Calculated properties

- interstitial O near the interface of SiO2 on the polar faces of GaN, 0.8 Å into the amorphous SiO2 from interface 1, the Ga face, (0001), of GaN against SiO2, bonded to 2 Ga + 1 Si at charge +1, bonded to 1 Ga + 1 Si at charge -2: HSE06 (remark: one site in one model; the defect moves or rebonds away from this site; this method missed its lab check) vertical transition level relative to the valence band maximum of GaN, q = +1 → 0 1.70 eV, lattice relaxation energy following the vertical +1 → 0 transition 1.26 eV, mass-weighted structural difference between the equilibrium geometries in charge states +1 and 0 2.5 amu^½ Å